Computed values

formula & symmetry & functional & remark & energy of mixing from Hg2SSe and Zn2SSe in the I-42d structure [meV/atom] \\
\hline
ZnHg$_3$S$_2$Se$_2$ & C2 & DFT-r2SCAN & doubtful: it includes the strain energy of another functional's geometry & 6.804 \\